First-principles data

Q: What does r²SCAN give for LaIrCN [No. 129]?
A: The permittivity at 633 nm (ε1) is 8.5 and the permittivity at 633 nm (ε2) is 4.6.

Task: estimate the r²SCAN shifted to the HSE06 gap result for melilite-type Na2LiBe2F7.
Answer: onset of direct absorption at 1 per μm 9.77 eV, calculated onset above band gap 0.32 eV, onset of direct absorption at 10 per μm 10.22 eV, direct absorption at 589 nm 0.00 per μm and efficiency of an ideal solar cell 0.5 μm thick by direct absorption 0.0 %

Q: What does r²SCAN give for La2Ag2In intermetallic [No. 65]?
A: The absorption of a small sphere in water (400 to 700 nm) is 25 μm²/μm³ and the absorption of a small sphere in water (700 to 1350 nm) is 6.7 μm²/μm³.

Task: estimate the r²SCAN result for Ag3ZnF6 [P21/c].
Answer: formation energy -1.6 eV/atom

Q: What does r²SCAN give for strontium silver silicide (SrAgSi3) [No. 107]?
A: The interband ε2 (3 eV) is 17 and the interband ε2 (5 eV) is 7.0.

Task: estimate the r²SCAN result for lithium magnesium aluminum sulfide (LiMg2AlS4) [No. 31].
Answer: nearest neighbours (Al–S) 2.26 Å, nearest neighbours (Li–S) 2.43 Å and nearest neighbours (Mg–S) 2.43 Å

Q: What does r²SCAN shifted to the HSE06 gap + spin-orbit coupling give for RbICl6 [No. 15]?
A: The refractive index at long wavelengths is 2.27, the electronic permittivity is 5.16, the refractive index at 589 nm is 2.55, the birefringence at long wavelengths is 0.045, the birefringence at 589 nm is 0.077 and the onset of direct absorption at 1 per μm is 2.73 eV.

Q: What does r²SCAN+rVV10 give for CrTeSe4 [No. 10]?
A: The plasma frequency is 1.73 eV, the rms Fermi velocity is 3.14 ×10⁵ m/s, the resistivity times mean free path is 56.5 ×10⁻¹⁶ Ω m², the lowest plasma frequency is 1.43 eV, the highest plasma frequency is 2.07 eV and the resistivity times mean free path along best axis is 40.4 ×10⁻¹⁶ Ω m².

Q: What does r²SCAN give for CaNi2Ga5 intermetallic [No. 71]?
A: The states at the Fermi level per eV per atom of its element (Ca 3d) is 0.18, the states at the Fermi level per eV per atom of its element (Ni 3d) is 0.31, the states at the Fermi level per eV per atom of its element (Ga 4s) is 0.034 and the states at the Fermi level per eV per atom of its element (Ga 4p) is 0.20.

Q: What does r²SCAN give for beta-zirconium monosilicide [No. 63]?
A: The elastic constant (C11) is 234 GPa, the elastic constant (C12) is 68.5 GPa, the elastic constant (C13) is 121 GPa, the elastic constant (C22) is 339 GPa, the elastic constant (C23) is 67.7 GPa and the elastic constant (C33) is 263 GPa.

Task: estimate the r²SCAN result for cesium gadolinium chromium oxide (CsGdCr2O8) [No. 164].
Answer: electrons per atom (filled shells, Cr 3d) 3.9, band centre from the valence band top (filled shells, Cr 3d) -3.43 eV, electrons per atom (filled shells, O 2p) 4.7 and band centre from the valence band top (filled shells, O 2p) -1.82 eV

Q: What does r²SCAN+rVV10 give for BiXeF9 [No. 2]?
A: The field gradient Vzz (Bi) is 22.9 ×10²¹ V/m², the field gradient's asymmetry (Bi) is 0.23, the quadrupole coupling size (Bi) is 234 MHz, the highest NQR line (Bi) is 38.8 MHz, the field gradient Vzz (Xe) is -259 ×10²¹ V/m² and the field gradient's asymmetry (Xe) is 0.02.